Simulation summary

Calculations on a (0001) film of CaAu3Zn3 (about 10 Å thick (on the ordered crystal's own axes), with La for the outermost Ca) with r2SCAN (remark: doubtful) yield an electronic density of states near the Fermi level (within about 0.2 eV) of 0.326 states/eV per atom.

Calculations on the (101) surface of Zr5AlPb2 in I4/mcm (12.3 Å film) with HSE06 yield an electronic density of states near the Fermi level (within about 0.2 eV) of 0.701 states/eV per atom.

With BEEF-vdW, we obtain for the Sc$_{2}$SiSe (11$\bar{2}$0) surface in R$\bar{3}$m, #166 (5.7-Å-thick slab) an electronic density of states near the Fermi level (within about 0.2 eV) of 0.858 states/eV per atom.

With vdW-DF-cx, we obtain for the (100) surface of BaMg2Si2 in I4/mmm (6.9 Å film) an electronic density of states near the Fermi level (within about 0.2 eV) of 0.474 states/eV per atom.

Calculations on the (10-10) surface of InTeS2 in R-3m (4.4 Å film) with optB86b-vdW (remark: doubtful) yield an electronic density of states near the Fermi level (within about 0.2 eV) of 0.414 states/eV per atom.

With PBEsol, we obtain for a thin film exposing the (101) face of Sc$_{5}$Pd$_{4}$Al (≈10-Å-thick layer, film plane {510} in the underlying cubic frame) an electronic density of states near the Fermi level (within about 0.2 eV) of 0.810 states/eV per atom.

Calculations on Sr$_{2}$LaRh in R3m, #160 with r2SCAN yield an electronic density of states near the Fermi level (within about 0.2 eV) of 0.706 states/eV per atom and a mean Fermi velocity ⟨v$_{F}$⟩ of 2.734 10⁵ m/s.

Calculations on the NiAl (11$\bar{2}$0) surface in P3m1, #156 (6.8-Å-thick slab) with r2SCAN yield an electronic density of states near the Fermi level (within about 0.2 eV) of 0.635 states/eV per atom.

Calculations on Zr2TaS6 in C2/m with r2SCAN yield an electronic density of states near the Fermi level (within about 0.2 eV) of 0.322 states/eV per atom.

With PBEsol, we obtain for the Sr$_{3}$Cr$_{2}$O$_{8}$ (100) surface in C2, #5 (8.6-Å-thick slab) an electronic density of states near the Fermi level (within about 0.2 eV) of 0.563 states/eV per atom, a spin polarization near the Fermi level of 99.65 % and a largest atomic spin magnetic moment of 1.116 μB.

With LDA, we obtain for the Hf$_{3}$RhCo$_{2}$Al$_{3}$ (10$\bar{1}$0) surface in P$\bar{6}$2m, #189 (11.9-Å-thick slab) an electronic density of states near the Fermi level (within about 0.2 eV) of 0.750 states/eV per atom.

With PBEsol, we obtain for the (311) surface of W in Pm-3n (4.4 Å film) an electronic density of states near the Fermi level (within about 0.2 eV) of 0.958 states/eV per atom.

Calculations on HfNb4N5 in I4/m with HISS yield an electronic density of states near the Fermi level (within about 0.2 eV) of 0.244 states/eV per atom.

With TASK, we obtain for Mg$_{3}$PtAu$_{2}$ in P4/mmm, #123 an electronic density of states near the Fermi level (within about 0.2 eV) of 0.276 states/eV per atom.

Calculations on the (110) surface of Mg8Bi in I4/mmm (13.7 Å film) with r2SCAN yield an electronic density of states near the Fermi level (within about 0.2 eV) of 0.465 states/eV per atom.

With SOGGA, we obtain for the rock-salt GdBi (001) surface (15.7-Å-thick slab) (remark: doubtful: the average over energy may be far from the value at the Fermi level itself, and can even change the other way) an electronic density of states near the Fermi level (within about 0.2 eV) of 0.184 states/eV per atom and a spin polarization near the Fermi level of 0.22 %.